Simulation summary

Calculations on SnAg2Br4Cl2 (I4/mmm, no. 139) with MACE-MPA-0 (machine-learned potential) (remark: doubtful: it relaxed to a cell whose proportions differ from the given one's by over 8%) yield a lowest optical phonon frequency at Γ (imaginary shown as negative) of -93.56 cm^-1.